Simulation summary

According to r2SCAN, Zn substituting for Ti in A15 Ti3Ir in Pm-3n (4.17% Zn) has an average DOS within approximately ±0.4 eV of the Fermi level of 1.156 states/eV per atom.
At the SevenNet-l3i5 (machine-learned potential) level, a neutral Cu interstitial in Mg2Cd2ZnTe5 in Cm (40-atom cell, from the pure elements) shows an E_form of 1.2 eV.
At the r2SCAN level, a slab cut parallel to the (110) plane of PtAu3 (around 8 Å thick, {100} surface in the parent cubic setting, substitutional Fe on the outermost Au sites) shows a WF of 4.5 eV.
According to r2SCAN, the (10-10) surface of Ni7Cu2 in P-62m (17.6 Å film) has a net spin moment of 0.5 Bohr magnetons per atom.